Relaxed structures from a DFT study of Al on Ge's site next to F on O's site in GeO2 (P42/mnm)

They can include metastable forms and reference structures, such as a clean host or a free molecule. Learned potentials proposed many of the starting structures, and made any amorphous part.

A periodic cell (AlFGe47O95), relaxed in HSE06:
144
Lattice="0 8.8155 8.5845 8.8155 0 -8.5845 0 8.8155 -8.5845" pbc="T T T"
O 7.467 7.468 -14.308
Ge 8.812 8.819 -14.287
O 7.957 5.26 -12.872
O 5.264 7.962 -12.88
O 7.962 9.669 -12.87
O 7.464 7.464 -11.445
Ge 4.403 8.813 -11.449
O 5.76 10.163 -11.447
O 7.468 11.871 -11.447
O 7.953 5.258 -10.016
Ge 6.606 6.618 -10.014
O 5.259 7.961 -10.015
O 3.555 9.664 -10.014
O 7.964 9.667 -10.011
Ge 6.613 11.018 -10.017
O 5.263 12.368 -10.013
O 7.967 14.076 -10.014
O 7.466 3.039 -8.614
Ge 4.379 4.437 -8.574
O 5.748 5.761 -8.583
O 3.056 7.465 -8.575
O 7.462 7.461 -8.582
Ge 4.408 8.815 -8.583
O 5.758 10.165 -8.585
O 7.466 11.873 -8.585
Ge 0.093 8.723 -8.532
O 7.985 0.831 -7.176
Ge 6.625 2.191 -7.165
O 5.264 3.552 -7.166
O 7.955 5.249 -7.162
O 5.258 7.963 -7.152
O 3.545 9.666 -7.154
O 7.962 9.67 -7.154
Ge 2.2 11.018 -7.16
Ge 6.614 11.017 -7.155
O 5.263 12.368 -7.161
O 7.965 14.086 -7.154
Ge 6.613 15.431 -7.16
O 3.556 5.26 -7.139
Ge 2.225 6.591 -7.14
Ge 6.609 6.61 -7.148
O 0.882 7.934 -7.105
O 5.771 1.343 -5.735
O 7.473 3.045 -5.735
O 3.059 3.057 -5.717
Ge 4.422 4.394 -5.715
O 1.357 5.748 -5.713
O 5.758 5.757 -5.717
O 3.067 7.459 -5.713
O 7.462 7.46 -5.726
Ge 4.409 8.819 -5.721
Ge 8.813 8.818 -5.708
O 1.348 10.164 -5.723
O 5.751 10.171 -5.726
O 3.054 11.872 -5.728
O 7.46 11.881 -5.726
Ge 4.415 13.216 -5.726
Ge 8.812 13.223 -5.721
O 5.76 14.577 -5.728
O 3.56 0.853 -4.297
Ge 6.613 2.203 -4.294
O 5.27 3.546 -4.292
O 3.559 5.256 -4.29
O 7.963 5.256 -4.297
Ge 2.21 6.606 -4.288
Ge 6.623 6.624 -4.279
O 0.855 7.961 -4.284
O 5.264 7.973 -4.288
O 3.556 9.674 -4.288
O 7.966 9.666 -4.293
Ge 2.204 11.022 -4.293
Ge 6.647 10.984 -4.296
O 0.853 12.367 -4.296
O 5.261 12.37 -4.285
O 3.542 14.089 -4.31
Ge 6.609 15.427 -4.293
O 3.066 3.061 -2.864
Ge 0.003 4.409 -2.86
Ge 4.41 4.406 -2.86
O 5.755 5.75 -2.864
O 1.351 5.758 -2.859
O 3.058 7.464 -2.859
O 7.465 7.472 -2.856
Ge 0.003 8.813 -2.852
Ge 4.406 8.812 -2.86
O 1.352 10.167 -2.86
O 3.052 11.882 -2.862
Ge 0.003 13.228 -2.865
Ge 4.373 13.258 -2.887
O 1.347 14.579 -2.865
O 5.749 14.58 -2.862
O 3.052 16.285 -2.865
O 5.768 10.17 -2.84
O 7.461 11.863 -2.84
Ge 2.2 2.19 -1.451
Ge 6.626 6.616 -1.451
F 7.968 9.664 -1.452
O 0.854 3.557 -1.432
O 3.555 5.261 -1.428
Ge 2.206 6.61 -1.43
O 0.855 7.96 -1.426
O 5.259 7.961 -1.432
O 3.557 9.678 -1.432
Ge 2.198 11.025 -1.429
Ge 6.49 11.141 -1.439
O 0.854 12.372 -1.431
O 5.215 12.417 -1.435
O 3.535 14.096 -1.432
Ge 2.184 15.447 -1.43
O 0.845 16.786 -1.422
O 1.326 1.336 -0.01
O 3.047 3.044 -0.008
Ge 0.007 4.412 -0.006
Ge 4.409 4.407 -0.002
O 1.351 5.758 -0.003
O 5.772 5.769 -0.008
O 3.058 7.465 -0.003
O 7.48 7.49 -0.01
Ge 0.001 8.815 0.008
Ge 4.404 8.809 -0.006
O 1.354 10.169 0.002
O 5.777 10.165 -0.03
O 3.055 11.883 0.002
Ge 0 13.223 0.001
O 1.351 14.576 0.01
O 0.845 3.543 1.421
O 3.559 5.257 1.423
Ge 2.203 6.613 1.428
O 0.853 7.963 1.429
O 5.273 7.971 1.421
O 3.567 9.676 1.422
Ge 2.206 11.022 1.437
O 0.853 12.373 1.433
O 1.356 5.744 2.846
O 3.072 7.46 2.846
Ge 0.002 4.407 2.857
Ge 4.409 8.814 2.857
O 1.355 10.169 2.858
Ge 2.181 6.634 4.278
O 0.87 7.946 4.257
Ge 2.192 11.008 4.305
O 0.843 12.367 4.297
Al 0.051 8.764 5.666
O 1.344 10.166 5.728

A periodic cell (AlFGe47O95), relaxed in DD-r2SCAN (24.9% exact exchange):
144
Lattice="0 8.7384 8.5328 8.7384 0 -8.5328 0 8.7384 -8.5328" pbc="T T T"
O 7.404 7.405 -14.221
Ge 8.735 8.742 -14.2
O 5.22 7.89 -12.802
O 7.889 9.587 -12.792
O 7.401 7.401 -11.375
Ge 4.364 8.736 -11.379
O 5.706 10.072 -11.378
O 7.405 11.77 -11.378
O 7.881 5.215 -9.955
Ge 6.548 6.559 -9.953
O 5.215 7.889 -9.955
O 3.52 9.582 -9.953
O 7.891 9.586 -9.951
Ge 6.554 10.922 -9.956
O 5.219 12.258 -9.952
O 7.894 13.956 -9.953
O 7.404 3.014 -8.562
Ge 4.342 4.397 -8.523
O 5.695 5.708 -8.531
O 3.031 7.402 -8.523
O 7.399 7.399 -8.53
Ge 0.089 8.649 -8.481
Ge 4.369 8.738 -8.531
O 5.704 10.073 -8.533
O 7.403 11.772 -8.533
O 7.911 0.827 -7.131
Ge 6.566 2.172 -7.12
O 5.221 3.517 -7.123
O 3.522 5.216 -7.096
O 7.882 5.205 -7.118
Ge 2.204 6.534 -7.097
Ge 6.551 6.552 -7.104
O 0.875 7.863 -7.063
O 5.214 7.891 -7.109
O 3.511 9.584 -7.111
O 7.889 9.588 -7.11
Ge 2.181 10.923 -7.116
Ge 6.556 10.92 -7.112
O 5.219 12.258 -7.117
O 7.892 13.966 -7.111
Ge 6.554 15.296 -7.116
O 5.717 1.328 -5.699
O 3.035 3.033 -5.682
O 7.41 3.021 -5.699
Ge 4.382 4.356 -5.68
O 1.342 5.696 -5.678
O 5.705 5.703 -5.682
O 3.042 7.397 -5.678
O 7.399 7.398 -5.692
Ge 4.369 8.741 -5.686
Ge 8.736 8.741 -5.674
O 1.333 10.072 -5.689
O 5.696 10.08 -5.691
O 3.03 11.771 -5.693
O 7.397 11.78 -5.691
Ge 4.376 13.101 -5.692
Ge 8.735 13.107 -5.686
O 5.706 14.446 -5.693
O 3.525 0.848 -4.271
Ge 6.555 2.183 -4.267
O 5.226 3.512 -4.266
O 3.525 5.213 -4.265
O 7.89 5.213 -4.271
Ge 2.19 6.548 -4.262
Ge 6.565 6.567 -4.254
O 0.85 7.888 -4.258
O 5.219 7.9 -4.262
O 3.522 9.592 -4.261
O 7.891 9.585 -4.27
Ge 2.184 10.925 -4.267
Ge 6.585 10.891 -4.271
O 0.848 12.256 -4.269
O 5.218 12.258 -4.259
O 3.51 13.967 -4.283
O 7.884 13.954 -4.261
Ge 6.551 15.292 -4.267
Ge 4.336 13.141 -2.866
O 3.041 3.037 -2.847
Ge 0.003 4.37 -2.842
Ge 4.371 4.367 -2.843
O 1.336 5.705 -2.841
O 5.701 5.697 -2.847
O 3.033 7.402 -2.841
O 7.4 7.409 -2.838
Ge 0.002 8.736 -2.834
Ge 4.368 8.735 -2.842
O 1.337 10.075 -2.843
O 5.716 10.077 -2.822
O 3.027 11.78 -2.845
O 7.399 11.76 -2.822
Ge 0.002 13.112 -2.847
O 1.332 14.448 -2.847
O 5.696 14.449 -2.845
O 3.028 16.144 -2.847
Ge 2.18 2.172 -1.441
O 0.85 3.523 -1.422
O 3.521 5.217 -1.419
Ge 2.186 6.552 -1.421
Ge 6.566 6.558 -1.441
O 0.85 7.888 -1.417
O 5.215 7.888 -1.422
O 3.524 9.596 -1.423
F 7.891 9.586 -1.438
Ge 2.178 10.928 -1.42
Ge 6.44 11.037 -1.43
O 0.849 12.261 -1.422
O 5.173 12.304 -1.426
O 3.502 13.975 -1.423
Ge 2.165 15.312 -1.422
O 0.838 16.638 -1.411
O 1.31 1.323 -0.01
O 3.023 3.021 -0.008
Ge 0.006 4.373 -0.006
Ge 4.369 4.369 -0.002
O 1.336 5.705 -0.002
O 5.717 5.715 -0.008
O 3.033 7.403 -0.002
O 7.415 7.428 -0.01
Ge 0.001 8.737 0.008
Ge 4.365 8.732 -0.006
O 1.339 10.077 0.002
O 5.724 10.072 -0.029
O 3.03 11.781 0.002
Ge 0 13.107 0.001
O 1.336 14.446 0.01
O 0.84 3.51 1.413
O 3.524 5.214 1.415
Ge 2.184 6.555 1.42
O 0.848 7.89 1.42
O 5.229 7.898 1.413
O 3.533 9.594 1.414
Ge 2.186 10.926 1.428
O 0.847 12.262 1.424
Ge 0.001 4.369 2.84
O 1.341 5.69 2.829
O 3.048 7.397 2.829
Ge 4.37 8.737 2.84
O 1.34 10.078 2.841
O 0.865 7.873 4.229
Ge 2.164 6.574 4.253
Ge 2.172 10.912 4.279
O 0.838 12.257 4.27
Al 0.05 8.688 5.631
O 1.329 10.077 5.695

A periodic cell (AlFGe47O95), relaxed in r2SCAN:
144
Lattice="0 8.8232 8.6103 8.8232 0 -8.6103 0 8.8232 -8.6103" pbc="T T T"
O 7.475 7.475 -14.351
Ge 8.82 8.827 -14.329
O 7.962 5.266 -12.911
O 5.269 7.968 -12.919
O 7.967 9.679 -12.908
O 7.472 7.472 -11.479
Ge 4.407 8.82 -11.483
O 5.763 10.171 -11.481
O 7.475 11.883 -11.481
O 7.959 5.264 -10.046
Ge 6.612 6.624 -10.043
O 5.265 7.967 -10.045
O 3.556 9.673 -10.044
O 7.969 9.677 -10.041
Ge 6.618 11.028 -10.046
O 5.268 12.378 -10.043
O 7.973 14.09 -10.044
O 7.475 3.042 -8.64
Ge 4.383 4.44 -8.6
O 5.752 5.764 -8.608
O 3.059 7.473 -8.6
O 7.469 7.469 -8.607
Ge 0.092 8.731 -8.558
Ge 4.411 8.823 -8.609
O 5.761 10.172 -8.611
O 7.474 11.885 -8.611
O 7.99 0.833 -7.196
Ge 6.63 2.193 -7.186
O 5.27 3.553 -7.188
O 3.558 5.265 -7.16
O 7.96 5.255 -7.183
Ge 2.226 6.597 -7.162
Ge 6.614 6.615 -7.169
O 5.263 7.968 -7.173
O 3.546 9.676 -7.176
O 7.967 9.679 -7.174
Ge 2.202 11.029 -7.181
Ge 6.62 11.026 -7.177
O 5.268 12.378 -7.182
O 7.97 14.1 -7.176
Ge 6.618 15.445 -7.181
O 0.883 7.94 -7.127
O 5.775 1.342 -5.751
O 7.48 3.049 -5.751
O 3.062 3.061 -5.733
Ge 4.425 4.398 -5.732
O 1.357 5.752 -5.73
O 5.762 5.76 -5.733
O 3.07 7.466 -5.73
O 7.469 7.468 -5.743
Ge 4.412 8.826 -5.738
Ge 8.82 8.826 -5.724
O 1.348 10.172 -5.74
O 5.754 10.179 -5.743
O 3.058 11.883 -5.745
O 7.467 11.893 -5.743
Ge 4.418 13.228 -5.743
Ge 8.82 13.234 -5.738
O 5.763 14.588 -5.745
O 3.561 0.855 -4.309
Ge 6.618 2.204 -4.306
O 5.275 3.547 -4.305
O 3.561 5.262 -4.303
O 7.968 5.262 -4.309
Ge 2.211 6.611 -4.3
Ge 6.629 6.63 -4.291
O 0.856 7.966 -4.296
O 5.269 7.978 -4.301
O 3.557 9.684 -4.3
O 7.971 9.675 -4.304
Ge 2.206 11.032 -4.306
Ge 6.652 10.994 -4.31
O 0.855 12.377 -4.308
O 5.267 12.379 -4.298
O 3.544 14.102 -4.323
Ge 6.615 15.441 -4.306
O 3.069 3.064 -2.872
Ge 0.003 4.413 -2.868
Ge 4.413 4.41 -2.868
O 1.351 5.762 -2.867
O 5.758 5.754 -2.872
O 3.061 7.472 -2.867
O 7.473 7.482 -2.864
Ge 0.003 8.82 -2.86
Ge 4.41 8.82 -2.868
O 1.351 10.174 -2.868
O 3.055 11.893 -2.871
Ge 0.002 13.239 -2.873
Ge 4.377 13.269 -2.894
O 1.346 14.59 -2.873
O 5.753 14.591 -2.871
O 3.055 16.3 -2.873
O 5.772 10.177 -2.848
O 7.47 11.874 -2.848
Ge 2.201 2.192 -1.455
Ge 6.631 6.622 -1.455
F 7.972 9.674 -1.459
O 0.857 3.559 -1.436
O 3.556 5.267 -1.432
Ge 2.207 6.616 -1.434
O 0.857 7.966 -1.43
O 5.264 7.966 -1.436
O 3.559 9.688 -1.436
Ge 2.199 11.034 -1.433
Ge 6.499 11.147 -1.443
O 0.856 12.381 -1.435
O 5.221 12.425 -1.439
O 3.537 14.109 -1.436
Ge 2.185 15.461 -1.434
O 0.845 16.802 -1.428
O 1.324 1.337 -0.011
O 3.05 3.048 -0.008
Ge 0.006 4.416 -0.006
Ge 4.412 4.411 -0.002
O 1.35 5.762 -0.002
O 5.775 5.773 -0.008
O 3.061 7.473 -0.002
O 7.486 7.499 -0.011
Ge 0.001 8.822 0.009
Ge 4.407 8.817 -0.006
O 1.354 10.177 0.003
O 5.781 10.171 -0.03
O 3.058 11.894 0.002
Ge 0 13.235 0.001
O 1.35 14.587 0.01
O 0.846 3.545 1.425
O 3.56 5.263 1.428
Ge 2.205 6.618 1.433
O 0.854 7.968 1.434
O 5.278 7.977 1.425
O 3.569 9.686 1.427
Ge 2.208 11.032 1.442
O 0.854 12.382 1.437
Ge 0.001 4.411 2.866
O 1.356 5.748 2.855
O 3.075 7.468 2.855
Ge 4.412 8.822 2.866
O 1.355 10.176 2.868
Ge 2.183 6.64 4.291
O 0.87 7.953 4.273
Ge 2.192 11.017 4.319
O 0.845 12.377 4.31
Al 0.049 8.773 5.684
O 1.341 10.173 5.746
